crystal, symmetry, case, lab value, method, result
rubidium nickel oxide Rb3NiO4, I-42m, -, -, DFT (r2SCAN), density 3.87 g/cm³; cohesive energy 3.36 eV/atom
tetragonal CrB, -, non-spin-polarized, "CrB (tetragonal, I41/amd): density = 6200 kg/m³", DFT (r2SCAN), density 6.36 g/cm³; cohesive energy 5.26 eV/atom; states at Fermi level 0.48 per eV per atom
cobalt iron vanadium oxide CoFeVO5, C2/c, -, -, r²SCAN+U, density 4.21 g/cm³; energy above competing phases 35 meV/atom
LiOH·4H2O, Cm, -, -, r²SCAN+D4, density 1.53 g/cm³; energy above competing phases 55 meV/atom
kröhnkite (Na2Cu(SO4)2·2H2O), -, -, density = 2.92 g/cm³ (kroehnkite), DFT (r2SCAN), density 2.94 g/cm³; cohesive energy 4.08 eV/atom
barium titanium fluoride BaTiF5, Imma, -, -, r²SCAN+U, density 4.20 g/cm³
thallium cadmium bromide TlCdBr3, Pnma, -, -, DFT (PBE), density 5.71 g/cm³; energy above competing phases 0 meV/atom; cohesive energy 2.26 eV/atom
sodium strontium bismuth oxide Na3SrBiO5, P-1, -, -, DFT (r2SCAN), density 5.21 g/cm³; energy above competing phases 4 meV/atom; cohesive energy 3.96 eV/atom
VMnFe3Al3, P4/nmm, -, -, DFT (r2SCAN), density 6.21 g/cm³; cohesive energy 4.32 eV/atom; states at Fermi level 0.252 per eV per atom
cesium thallium tantalum sulfide CsTl2TaS4, P-42c, -, -, DFT (r2SCAN), density 5.57 g/cm³; energy above competing phases 33 meV/atom; cohesive energy 4.11 eV/atom
chromium antimonide CrSb3, Im-3, -, -, r²SCAN+rVV10, density 6.49 g/cm³; energy above competing phases 20 meV/atom; cohesive energy 3.09 eV/atom; states at Fermi level 0.06 per eV per atom
BaRuSbF, P4/nmm, -, -, DFT (r2SCAN), density 6.88 g/cm³; energy above competing phases 9 meV/atom; cohesive energy 4.86 eV/atom; states at Fermi level 0.20 per eV per atom
MgCd2MnTe4, Pnma, -, -, r²SCAN+rVV10, density 5.03 g/cm³; energy above competing phases 32 meV/atom; cohesive energy 2.87 eV/atom
Mo5O14Cl2, Pc, -, -, r²SCAN+rVV10, density 4.10 g/cm³; energy above competing phases 19 meV/atom; cohesive energy 5.43 eV/atom
intermetallic MgTiPd2, Fm-3m, -, -, DFT (PBE), density 7.39 g/cm³; energy above competing phases 27 meV/atom; cohesive energy 4.16 eV/atom; states at Fermi level 0.86 per eV per atom
cobalt chromium fluoride Co2CrF6, P4_2/mnm, -, -, PBE+U, density 4.06 g/cm³
ClO2F, Cm, -, -, r²SCAN+rVV10, density 2.26 g/cm³; energy above competing phases 8 meV/atom; cohesive energy 2.28 eV/atom
cerium nickel silicide CeNi2Si2, I4/mmm, -, -, DFT (PBE), density 6.70 g/cm³; energy above competing phases 18 meV/atom; cohesive energy 5.41 eV/atom; states at Fermi level 1.21 per eV per atom
cesium magnesium iron selenide CsMgFeSe3, Cmcm, -, -, r²SCAN+rVV10, density 4.48 g/cm³; cohesive energy 3.69 eV/atom
NaMgN, P4/nmm, -, -, DFT (r2SCAN), density 2.51 g/cm³; energy above competing phases 90 meV/atom; cohesive energy 2.97 eV/atom
yttrium zirconium oxide Y2Zr5O13, P1, -, -, DFT (PBE), density 5.72 g/cm³; energy above competing phases 5 meV/atom; cohesive energy 7.47 eV/atom
WNi3C, Pm-3m, -, -, DFT (PBE), density 11.11 g/cm³; energy above competing phases 603 meV/atom; cohesive energy 5.60 eV/atom; states at Fermi level 1.13 per eV per atom
KZr2Ge2Te2, I4/mmm, -, -, DFT (r2SCAN), density 5.95 g/cm³; energy above competing phases 28 meV/atom; cohesive energy 4.45 eV/atom; states at Fermi level 0.32 per eV per atom
orthorhombic perovskite BiInO3, Pna2_1, -, -, r²SCAN+rVV10, density 8.87 g/cm³; energy above competing phases 20 meV/atom; cohesive energy 4.36 eV/atom
lithium cobalt iron oxide Li3Co2Fe2O8, C2/m, -, -, r²SCAN+U, density 4.69 g/cm³; energy above competing phases 67 meV/atom
lanthanum nickel boride La3Ni7B2, R-3m, -, -, DFT (r2SCAN), density 8.31 g/cm³; energy above competing phases 43 meV/atom; cohesive energy 5.09 eV/atom; states at Fermi level 0.69 per eV per atom
YScSe3, Pnma, -, -, r²SCAN+rVV10, density 5.48 g/cm³; energy above competing phases 43 meV/atom; cohesive energy 5.37 eV/atom
Cs3Li2F5, I213, -, -, DFT (r2SCAN), density 4.18 g/cm³; energy above competing phases 95 meV/atom; cohesive energy 3.85 eV/atom
TlMnCl3, Pnma, -, "TlMnCl3 (phase not stated): density = 4.74 g/cm³ (297 K, immersion in n-dodecane)", r²SCAN+U, density 4.80 g/cm³; energy above competing phases 9 meV/atom
sodium cobalt selenide NaCo3Se6, P-31m, -, -, DFT (PBEsol), density 5.22 g/cm³; states at Fermi level 0.60 per eV per atom
RbScTe2, R-3m, -, -, DFT (PBE), density 4.62 g/cm³; energy above competing phases -59 meV/atom; cohesive energy 3.67 eV/atom
ZrRhB, P-62m, -, -, DFT (PBE), density 8.40 g/cm³; energy above competing phases 103 meV/atom; cohesive energy 6.87 eV/atom; states at Fermi level 0.34 per eV per atom